DFT results

Calculations on the FeCo$_{2}$ (0001) surface (space group P$\bar{3}$m1) (t$_{film}$ = 12.1 Å) with DFT-PBEsol yield a surface energy of 2.59 J m⁻². Calculations on the tetragonal WSi$_{2}$ (110) surface (space group I4/mmm) (t$_{film}$ = 9.1 Å) with DFT-PBE (remark: doubtful: it includes the strain energy of another functional's geometry) yield a surface energy of 2.24 J m⁻².